Within r²SCAN, hexagonal HfPdIn (space group P-62c) is found to have a L* of 79, an a* value of -4, a CIELAB b* of 5 and a chroma in the CIE L*a*b* colour space of 6.
Within r²SCAN, hexagonal ScRh<sub>6</sub>P<sub>4</sub> (space group P-6) is found to have a L* of 76, an a* value of -3, a CIELAB b* of 1 and a chroma in the CIE L*a*b* colour space of 4.
rhombohedral CaNi<sub>4</sub>P<sub>2</sub> (space group R-3m) was studied in r²SCAN, where its L* equals 76, its a* value equals 3, its CIELAB b* equals 6 and its chroma in the CIE L*a*b* colour space equals 7.
Within r²SCAN, orthorhombic Ni<sub>2</sub>Al (space group Pnma) is found to have a L* of 80, an a* value of 1, a CIELAB b* of 7 and a chroma in the CIE L*a*b* colour space of 8.
rhombohedral Sc<sub>4</sub>Ru<sub>2</sub>GaSn (space group R-3m) was studied in r²SCAN, where its L* equals 71, its a* value equals -2, its CIELAB b* equals -4 and its chroma in the CIE L*a*b* colour space equals 4.
rhombohedral Sc<sub>8</sub>O<sub>3</sub>N<sub>5</sub> (space group R-3m) was studied in r²SCAN, where its L* equals 61, its a* value equals 43, its CIELAB b* equals 55 and its chroma in the CIE L*a*b* colour space equals 70.
Mg8Ir2Ag (space group C2/m) was studied in r²SCAN, where its L* equals 83, its a* value equals -1, its CIELAB b* equals 1 and its chroma in the CIE L*a*b* colour space equals 2.
Within r²SCAN, Zr10Si3Sb3 (space group P-62m) is found to have a L* of 75, an a* value of 1, a CIELAB b* of 0.00 and a chroma in the CIE L*a*b* colour space of 1.
Within r²SCAN, orthorhombic Pt<sub>2</sub>AuZn<sub>4</sub> (space group Cmmm) is found to have a L* of 82, an a* value of 0.00, a CIELAB b* of 10 and a chroma in the CIE L*a*b* colour space of 10.
Mg6NiCu (space group Amm2) was studied in r²SCAN, where its L* equals 90, its a* value equals 1, its CIELAB b* equals -1 and its chroma in the CIE L*a*b* colour space equals 1.
orthorhombic HfTa<sub>5</sub> (space group Cmmm) was studied in r²SCAN, where its L* equals 72, its a* value equals 17, its CIELAB b* equals 7 and its chroma in the CIE L*a*b* colour space equals 18.
orthorhombic Ca<sub>5</sub>MgIn<sub>6</sub> (space group Immm) was studied in r²SCAN, where its L* equals 82, its a* value equals 6, its CIELAB b* equals 2 and its chroma in the CIE L*a*b* colour space equals 7.
L11 PtCu was studied in r²SCAN, where its L* equals 84, its a* value equals 0.00, its CIELAB b* equals 4 and its chroma in the CIE L*a*b* colour space equals 4.
monoclinic ScNiZn<sub>4</sub> (space group C2/m) was studied in r²SCAN, where its L* equals 81, its a* value equals 2, its CIELAB b* equals 4 and its chroma in the CIE L*a*b* colour space equals 4.
Within r²SCAN, rhombohedral Li<sub>2</sub>MgPt<sub>2</sub>Si<sub>2</sub> (space group R-3m) is found to have a L* of 81, an a* value of 4, a CIELAB b* of 7 and a chroma in the CIE L*a*b* colour space of 8.
Within r²SCAN, Ba2Au3Ga4Si (space group P-4m2) is found to have a L* of 80, an a* value of 0.00, a CIELAB b* of 5 and a chroma in the CIE L*a*b* colour space of 5.
Within r²SCAN, tetragonal MnAgZn (space group P4/nmm) is found to have a L* of 78, an a* value of 10, a CIELAB b* of -2 and a chroma in the CIE L*a*b* colour space of 10.
rhombohedral Ca<sub>2</sub>NiGe (space group R3m) was studied in r2SCAN+rVV10, where its L* equals 74, its a* value equals 10, its CIELAB b* equals 3 and its chroma in the CIE L*a*b* colour space equals 10.
monoclinic Ta<sub>3</sub>Nb<sub>3</sub>Pd<sub>2</sub> (space group C2/m) was studied in r²SCAN, where its L* equals 83, its a* value equals 0.00, its CIELAB b* equals 4 and its chroma in the CIE L*a*b* colour space equals 4.
cubic ZrRhPdZn (space group F-43m) was studied in r²SCAN, where its L* equals 70, its a* value equals -1, its CIELAB b* equals -4 and its chroma in the CIE L*a*b* colour space equals 4.
tetragonal Zr<sub>2</sub>TiAs<sub>2</sub> (space group P4/mbm) was studied in r²SCAN, where its L* equals 73, its a* value equals 1, its CIELAB b* equals -1 and its chroma in the CIE L*a*b* colour space equals 2.
Within r²SCAN, cubic LaAu<sub>5</sub> (space group F-43m) is found to have a L* of 73, an a* value of 7, a CIELAB b* of -10 and a chroma in the CIE L*a*b* colour space of 12.
Within r²SCAN, tetragonal SrRhGa<sub>3</sub> (space group I4mm) is found to have a L* of 86, an a* value of 1, a CIELAB b* of 12 and a chroma in the CIE L*a*b* colour space of 12.
tetragonal Sr<sub>2</sub>AuAl<sub>4</sub>Si<sub>3</sub> (space group P-4m2) was studied in r²SCAN, where its L* equals 79, its a* value equals 2, its CIELAB b* equals -1 and its chroma in the CIE L*a*b* colour space equals 2.